Simulation summary

formula & space group & system & functional & remark & result \\
\hline
LiNb2O5 & Cmcm & (001) surface & r2SCAN meta-GGA & - & surface energy 0.8 J/m² \\
InWO$_{4}$ & #65 & - & r2SCAN meta-GGA & - & volume 12 Å³ per atom \\
ScSI & #59 & - & HSE06 hybrid DFT & - & calculated band gap 2.6 eV \\
SrNi$_{2}$As$_{2}$ & #139 & - & DFT (PBEsol) & - & lowest optical vibration at Γ -23 cm⁻¹; highest vibration at Γ, without the longitudinal shift 238 cm⁻¹ \\
InMoO$_{3}$ & #2 & - & r2SCAN+U & - & highest zone-centre line's slope with pressure 7.20 cm⁻¹ per GPa; highest zone-centre line's Grüneisen parameter 1.30; highest Raman-active line's slope with pressure 7.20 cm⁻¹ per GPa; bulk modulus under hydrostatic pressure 124 GPa; highest vibration at Γ, without the longitudinal shift 688 cm⁻¹ \\
Hf$_{9}$W$_{4}$Se & #194 & (10-10) face & r2SCAN meta-GGA & - & work function 3.4 eV \\
CuAu-ordered InAlAs$_{2}$ & #115 & - & r2SCAN+rVV10 & - & lattice thermal conductivity in its best direction at 300 K by the Boltzmann equation in r2SCAN 27.00 W/(m K) \\
Cu$_{2}$CdO$_{4}$ & #88 & temperature: 300, mass of: Cd, mass: 40.0 & Boltzmann equation in r2SCAN+U, with Cd's mass set to 40 & - & share of the heat-carrying phonons' scattering that is by four-phonon collisions at 300 K by the Boltzmann equation in r2SCAN+U, with one element's mass changed 5.4 %; free path beyond which half of the heat is carried at 300 K by the Boltzmann equation in r2SCAN+U, with one element's mass changed 41.2 nm; lattice thermal conductivity along a at 300 K by the Boltzmann equation in r2SCAN+U, with one element's mass changed 10.71 W/(m K); lattice thermal conductivity along b at 300 K by the Boltzmann equation in r2SCAN+U, with one element's mass changed 10.71 W/(m K); lattice thermal conductivity along c at 300 K by the Boltzmann equation in r2SCAN+U, with one element's mass changed 14.22 W/(m K) \\
Sc$_{4}$Sb$_{3}$Se & #65 & - & r2SCAN meta-GGA & - & ratio of the second-greatest to the greatest of the three principal plasma energies 1; share of sunlight that a flat surface absorbs 59 %; transmittance of daylight through a film 10 nm thick 34 %; plasmonic quality −ε1/ε2 at 633 nm 0.00; reflectance at 633 nm 40 %; contrast of the reflectance between polarisations at 633 nm 1 points \\
GdMgScO4 & Pnma & temperature: 300 & r2SCAN meta-GGA & without scattering by spins & lattice thermal conductivity in its best direction at 300 K by the Boltzmann equation in r2SCAN 7.54 W/(m K); mean lattice thermal conductivity with one isotope of each element at 300 K by the Boltzmann equation in r2SCAN 4.95 W/(m K); lattice thermal conductivity along a at 300 K by the Boltzmann equation in r2SCAN 3.69 W/(m K); lattice thermal conductivity along b at 300 K by the Boltzmann equation in r2SCAN 7.54 W/(m K); lattice thermal conductivity along c at 300 K by the Boltzmann equation in r2SCAN 3.50 W/(m K) \\
BiCu$_{3}$Se$_{4}$ & #121 & - & Boltzmann equation in r2SCAN+rVV10 & without scattering by electrons; metallic, and in good metals electrons carry most of the heat; the lattice part leaves out scattering by electrons, so may be too high & electronic thermal conductivity by Wiedemann Franz at 300 K (r2SCAN) 11.00 W/(m K); ratio of the best direction's lattice thermal conductivity to the worst's at 300 K by the Boltzmann equation in r2SCAN 1.43; lattice thermal conductivity in its worst direction at 300 K by the Boltzmann equation in r2SCAN 1.69 W/(m K); mean lattice thermal conductivity in r2SCAN with dispersion forces at 300 K 2.2 W/(m K) \\
B₇H₈O₁₆Sm & P1̄ & - & r2SCAN+rVV10 & - & density 2.85 g/cm³; energy above competing phases -5 meV/atom \\